crystal	symmetry	functional	average volume per atom [A^3/atom]
Al7AsP4Sb2	No. 1	r²SCAN	23
Ge2Si3Sn	No. 119	GFN1-xTB (tight binding)	24